{"formula": "Pa2Co6B (protactinium cobalt boride)", "sg": "Fm-3m", "case": "(331) slab", "xc": "DFT (r2SCAN)", "work function Φ [eV]": 4.09}